Compound & Symmetry & Functional & Enthalpy of formation [eV per atom] & observed \\
\hline
DyHCl$_2$ & P6$_3$/mmc & r2SCAN+rVV10 & -2.1 & - \\
PtSrGe & Pnma & DFT (r2SCAN) & -0.9 & - \\
KAgZrTe3 & P21/m & DFT (r2SCAN) & -1.0 & - \\
SrZnBi2 & I4/mmm & DFT (PBEsol) & -0.5 & - \\
AuIrBa$_3$ & P2$_1$/m & optB86b-vdW & -0.4 & - \\
InMgAgS$_3$ & Cm & r2SCAN+rVV10 & -0.9 & - \\
Rh$_5$NiTa$_2$ & Pbam & DFT (r2SCAN) & -0.6 & - \\
antifluorite potassium telluride & - & hybrid DFT (HSE06) & -1.1 & - \\
TaPbF$_7$ & P2$_1$/m & PBE0 & -3.1 & - \\
monoclinic terbium(III) oxide & - & DFT (r2SCAN) & -3.9 & Tb2O3 (cubic, Ia-3): formation enthalpy -1865.2 kJ/mol (298 K) \\
Sn$_4$KTe$_5$ & C2/m & r2SCAN+rVV10 & -0.4 & - \\
AgCu2TaSe4 & P-42m & r2SCAN+rVV10 & -0.5 & - \\
RuZr$_3$O & Cmcm & DFT (r2SCAN) & -1.4 & - \\
Cd$_{17}$Ba$_2$ & R-3m & DFT (r2SCAN) & -0.2 & - \\
ordered MgSe$_{0.75}$S$_{0.25}$ & Pmm2 & r2SCAN+rVV10 & -1.5 & - \\
ZrSb & Cmcm & DFT (r2SCAN) & -0.8 & - \\